Simulation summary

Q: What does r2SCAN give for NaGe2N3 [Imm2]?
A: The net spin moment is 0.0 μB/atom.

Task: estimate the r2SCAN result for LiMgAgZn [F-43m].
Answer: net spin moment 0.0 μB/atom